First-principles data

- titanium-doped ZrO₂ in the polar Pca2_1 phase, Ti on 12.5% of cation sites, +2% biaxially strained (001) film, disorder represented by a single Zr₂₈Ti₄O₆₄ SQS, concerted polarization flip, polar and spacer layers exchanging roles: HSE06 on r2SCAN+rVV10 geometries computed band gap (at the transition state) 4.73 eV
- breaking of the Al-N bond in a cluster model of AlN, Al(OH)F(H₂O)-NHAl(OH)₂(H₂O), on reaction with HF in the aqueous phase, pathway with the entering group first bound to the metal, at 1 M etchant with 3 more explicit waters: ωB97M-V/SMD//B3LYP-D4 (remark: this method missed its lab check; the change with temperature is unreliable; the metal has fewer neighbors than in many solids, so may react far more easily than its film; the metal may hold too few waters; ωB97M-V's barriers on metals are below measured ones; forms with a further bridge, which can be much lower, were left out) Gibbs energy barrier at 80 °C (largest rise from the reactants or any minimum reached first) 57.9 kJ/mol, log10 of the Eyring rate per bond in s⁻¹ (80 °C, 1 mol/L of etchant) 4.3
- IrSi (iridium monosilicide) [Pnma], antimony-for-silicon substitution (Sb_Si), chemical-potential range limited by precipitation of the pure elements or by vacancies forming spontaneously, without other compounds as competing phases: PBEsol on r2SCAN geometries (remark: not checked against measurements) solution energy (Ir-rich, Sb from bulk Sb) 0.08 eV, solution energy (Si-rich, Sb from bulk Sb) 1.53 eV
- single adatom of Ga on a one-layer-thick MoTe₂ sheet: HSE06//r2SCAN+rVV10 (remark: the same calculation in r2SCAN+rVV10 missed its lab check on barriers) hopping diffusion barrier in the easiest direction 0.385 eV
- TaN (tantalum(III) nitride) [P6̄2m], dissolved Ge, chemical-potential range limited by precipitation of the pure elements or by vacancies forming spontaneously, without other compounds as competing phases: r²SCAN (remark: this method missed its lab check; may not be converged with the cell's size; this route is in doubt) equilibrium activation energy of diffusion by Ta vacancies, from its most stable site (Ta-rich) 7.07 eV, equilibrium activation energy of diffusion by Ta vacancies, from its most stable site (N-rich) 4.37 eV
- hydroxylated anatase TiO₂(001) with 4.7 terminal OH/nm², reaction O-Ti(NEtMe)3* + H2O → O-Ti(NEtMe)2(OH)* + HNEtMe (co-reactant's ligand exchange; following O-H* + Ti(NEtMe)4 → O-Ti(NEtMe)3* + HNEtMe; the grafted Ti is bonded to one O of the surface), 1.28 nm² surface cell: RPBE//r2SCAN+rVV10 (remark: r2SCAN+rVV10 missed its lab check on barriers; a barrierless path may exist; a higher saddle may lie on the way; the saddle covers only a later part of the step; the starting surface has a lower form) activation barrier (from the start of the path) 0.01 eV, transition-state energy (relative to the separated reactants) -0.14 eV, overall barrier (largest rise from any state to a later one, desorption included) 0.21 eV
- baddeleyite (zirconium(IV) oxide), pair made of a chlorine-for-oxygen substitution and a scandium-for-zirconium substitution (Cl_O–Sc_Zr), charge +1, spin 1/2, on the O site with 3 Zr at a mean 2.09 Å, about C1 symmetry, nucleus: Cl with 3 O at 2.40 to 2.73 Å, 1 Sc at 2.41 Å and 3 Zr at 2.54 to 3.09 Å, part of the defect, 2.4 Å from the atom with the most spin: DD-PBE0 on HSE06 geometries (remark: this charge is never the stable one) net spin on the atom (in its Voronoi cell) 0.125 electrons
- amorphous In-Ga oxide (In:Ga = 3:1), O atom (bonded to 2 In and 1 Ga; 1.64 Å from the defect) at interstitial H (charge -1; as a hydroxyl; nearest metals Ga at 2.3 Å, Ga at 2.4 Å, In at 2.8 Å, In at 3.0 Å and In at 3.1 Å): LAK on r2SCAN geometries (remark: such values missed their lab check; a learned potential made the glass; it may ionize in a larger cell; metals trap two of the electrons, and in HSE06 such forms are almost never as stable as charge +1) quadrupole coupling C_Q of ¹⁷O 3.29 MHz
- lanthanum and phosphorus co-doped tetragonal-phase HfO₂ (P42/nmc), at 6.25% and 6.25% of cation sites, respectively, cell and ions relaxed to zero stress, single Hf₂₈La₂P₂O₆₄ SQS cell: r2SCAN+rVV10 (remark: the tetragonal cell is distorted, and is tetragonal only on average) effective coordination number of La 7.7, mean bond length of La 2.423 Å, effective coordination number of Hf 6.3, mean bond length of Hf 2.123 Å, effective coordination number of P 4.0, mean bond length of P 1.559 Å
- amorphous Si₄O₅N₂ with one added Ni atom, 0 charge state, average over supercells: r²SCAN (remark: not checked against measurements; a learned potential made the glass; a saddle is unconfirmed) barrier to migrate 10 Å from its lowest site 2.61 eV
- Si (elemental silicon), pair made of substitutional gold and substitutional boron (Au_Si–B_Si), energetically preferred configuration in each charge state: r²SCAN (remark: the spin is unsure; the pair may not be bound) relaxation volume (charge -1, Fermi level at the valence band top) -13.8 Å³, relaxation volume (charge -1, Fermi level at the conduction band bottom) -11.0 Å³, slope of the formation energy with tensile biaxial strain in the (001) plane (charge -1, Fermi level at the valence band top) 106 meV/%, slope of the formation energy with tensile strain under uniaxial stress along [110] (charge -1, Fermi level at the valence band top, minimum over orientations) 42 meV/%, slope of the formation energy with tensile strain under uniaxial stress along [110] (charge -1, Fermi level at the valence band top, maximum over orientations) 58 meV/%
- β-Si₃N₄(0001) with 6.0 NH₂/nm² and 6.0 NH/nm², band of the symmetric N-H stretch of hydrogen-bonded NH2 bonded to Hf and Si (one mode per cell) at the reacting site before the step N-H* + N-HfCl3* → (N)2HfCl2* + HCl (earlier: HfCl4 binds at N-H and loses Cl as HCl), cell area 1.5 nm²: r2SCAN+rVV10 (remark: not checked against measurements) infrared intensity (per cell, field normal to the surface) 13 km/mol
- low-density non-crystalline InGaZnO₄ (mass density 5.24 g/cm³), O atom (bonded to 2 In and 2 Zn; 2.57 Å from the defect) at an O vacancy holding one H (charge -1; as H on metal; the missing O was bonded to 2 In and 1 Zn; nearest metals In at 1.5 Å, In at 1.8 Å, Zn at 2.1 Å, Ga at 3.3 Å and Zn at 3.5 Å): r²SCAN (remark: not checked against measurements; a learned potential made the glass; it may ionize in a larger cell; metals trap two of the electrons, and in HSE06 such forms are almost never as stable as charge +1; without the cell's charged background, about 0.2 eV higher per unit of positive charge; with the core hole its sign may differ) initial-state O 1s binding-energy shift (relative to its element's mean in the defect-free film) -0.07 eV, initial-state O 1s binding-energy shift (relative to the same atom without the defect) 0.24 eV
- amorphous Zn2SiO4, reaction Si-O + NH3 → Si-NH2 + H-O of one molecule with one Si-O bond, at one 1.63 Å bond picked for a low transition state, with the attacked Si bonded to 4 O, and the leaving O to 1 Si and 2 Zn at angles of 112° and 141° to the bond: PBE0-D3(BJ) on r2SCAN+rVV10 geometries (remark: the same calculation in r2SCAN+rVV10 missed its lab check on reaction energies; a learned potential made the glass; other bonds change too; the search is unsure in glasses with a metal; the attacked bond doesn't fully break; includes a lasting rearrangement of the glass) reaction energy (from the free gas and the empty glass, negative if favourable) 0.19 eV
- bare Re(0001), ordered monolayer of the thiol C10H5F17S (R-SH → RS* + ½ H2, R = 1H,1H,2H,2H-perfluorodecyl): r2SCAN+rVV10 on rev-vdW-DF2 geometries (remark: not checked against measurements; a small difference, which magnifies errors) reaction energy per added molecule (on going from 2.54 to 3.05 per nm², negative if favourable) -4.5 eV, reaction energy per added molecule (on going from 3.05 to 3.81 per nm², negative if favourable) -2.6 eV
- zinc-blende CdTe [F-43m], Ge on Cd's site, charge +2, atom: Cd with 4 Te at 2.81 to 2.98 Å, 4.7 Å from the defect: PBEsol ΔSCF on r2SCAN geometries (remark: such values missed their lab check, which had only other elements) core-level Cd 3d binding-energy shift (relative to the perfect crystal) 0.53 eV
- bare (1̄11) surface of monoclinic HfO₂, N atom (in C6H18N3Sn; bonded to 2 C and Sn) of the adsorbed product of the step Sn(NMe2)4 → Sn(NMe2)3* + NMe2*, areal coverage of 0.76 per square nanometer: HSE06 ΔSCF on r2SCAN+rVV10 geometries (remark: its lab check passed, but had no case like this; the product may have lower forms) core-level N 1s binding energy (from the vacuum level of the adsorbate-free surface, calibrated to one measured line) 403.48 eV
- sinoite (disilicon dinitride oxide), pair made of antisite nitrogen on the oxygen sublattice and antisite nitrogen on the oxygen sublattice (N_O–N_O), charge +1, spin 1/2, about Cs symmetry, nucleus: Si with 4 N at 1.69 to 1.84 Å, 1.84 Å from the atom with the most spin, mean of 2 alike: PBEsol on HSE06 geometries net spin on the atom (in its Voronoi cell) 0.008 electrons
- extra Co atom in amorphous sp²-bonded BN, charge q = +1, E_F − E_VBM = E_g/2, mean of the per-cell minimum-energy sites: PBEsol on r2SCAN geometries (remark: not checked against measurements; the glass is a bond-switching model; the glass settled further in some cells) solution energy (against bulk Co) 2.10 eV, solution energy (against a free Co atom) -3.73 eV
- C-decorated Σ13(431)/[1̄11] STGB in bcc-W, interstitial solute, areal density 0.98 nm⁻²: r2SCAN + Landauer transport (remark: this method missed its lab check on pure metals' clean boundaries; the functionals differ widely on the added resistance; may not be converged) specific resistance added to the clean boundary's -0.020 fΩ m², specific resistance 1.47 fΩ m², mean electron reflection probability 54.7 %, Landauer conductance per area 0.3731 ×10¹⁵ S/m²
- an O vacancy holding one H in amorphous Ga-Sn-Zn oxide (Ga:Sn:Zn = 1:2:4), mean over sites: HSE06 + transition-state theory with r2SCAN prefactors (remark: a learned potential made the glass; not checked against measurements) log10 of the lowest-barrier hop's rate per second (charge +1, from H on metal to a hydroxyl, at 100 °C) -4.5, log10 of the lowest-barrier hop's rate per second (charge +1, from H on metal to a hydroxyl, at 250 °C) 0.6, log10 of the lowest-barrier hop's rate per second (charge +1, from H on metal to a hydroxyl, at 400 °C) 3.5
- gas-phase dissociation Co(EtCp)(OH) → Co(OH) + EtCp: r2SCAN-D4//ωB97X-D3(BJ) (remark: not checked against measurements) bond dissociation energy at 0 K 3.44 eV
- HfZrO4 [Pc], Al on Zr's site next to F on O's site, polar orthorhombic phase, Hf and Zr in alternate (001) planes, charge -1, spin 1/2, on the O site with 1 Hf and 2 Zr at a mean 2.11 Å, about C1 symmetry, nucleus: Zr with 6 O at 2.08 to 2.44 Å and 1 F at 2.47 Å, with the most spin: r2SCAN on HSE06 geometries (remark: not checked against measurements) quadrupole coupling eQVzz/h of ⁹¹Zr -30.0 MHz
- otherwise clean Si(111)-2×2 with adatoms, reaction Br* + H* → HBr(g) (recombinative desorption) at an adatom and the nearest rest atom (Ge-Br and Ge-H), 1.54 nm² cell: r2SCAN+rVV10 change in the cell's outward dipole (after the step, with any gaseous product gone, from the surface before the step) 0.25 e Å